PET-OMat-S (machine-learned potential) predicts that Ti$_3$Sn [#221] (under biaxial strain of +1.6% in the (001) plane, other dimensions fixed) (remark: without LO-TO splitting) has a highest optical phonon frequency at Γ of 229 cm⁻¹.
DFT (r2SCAN) predicts that TiRh2Ge2 [I4/mmm] (+2% biaxial strain in the (001) plane) (remark: without LO-TO splitting) has a highest optical phonon frequency at Γ of 337 cm⁻¹.
rVV10 gives tetrachlorosilane [#121] (remark: without LO-TO splitting) a highest optical phonon frequency at Γ of 554 cm⁻¹.
PET-OMAD-S (machine-learned potential) gives Zn5Cu3 [P4/mmm] (remark: doubtful: it relaxed to a cell whose proportions differ from the given one's by over 8%; without LO-TO splitting) a highest optical phonon frequency at Γ of 232 cm⁻¹.
MACE-MPA-0 (machine-learned potential) predicts that Ti4AlO2S [P-6m2] (remark: doubtful: it relaxed to a cell whose proportions differ from the given one's by over 8%; without LO-TO splitting) has a highest optical phonon frequency at Γ of 361 cm⁻¹.
DFT (r2SCAN) predicts that Ag$_2$GeS$_2$Te [#36] (sheared by +4.5% between the [010] and [001] axes) (remark: without LO-TO splitting) has a highest optical phonon frequency at Γ of 394 cm⁻¹.
DFT (PBEsol) predicts that Pd$_2$Ag$_3$ [#12] (remark: without LO-TO splitting) has a highest optical phonon frequency at Γ of 184 cm⁻¹.
hybrid DFT (HSE06) gives ZrVN [#156] (remark: without LO-TO splitting) a highest optical phonon frequency at Γ of 535 cm⁻¹.
DFT (r2SCAN) predicts that GaBP2 [R3m] (remark: without LO-TO splitting) has a highest optical phonon frequency at Γ of 730 cm⁻¹.
DFT (PBEsol) gives NaMgBN$_2$ [#119] (-2.25% strain along [001], no Poisson relaxation) (remark: without LO-TO splitting) a highest optical phonon frequency at Γ of 1702 cm⁻¹.
MACE-MPA-0 (machine-learned potential) gives RbCu$_2$VS$_4$ [#40] (sheared by +6.75% between the [100] and [010] axes) (remark: without LO-TO splitting) a highest optical phonon frequency at Γ of 440 cm⁻¹.
DFT (r2SCAN) predicts that TaVSn2 [I4mm] (at 1 GPa) (remark: without LO-TO splitting) has a highest optical phonon frequency at Γ of 226 cm⁻¹.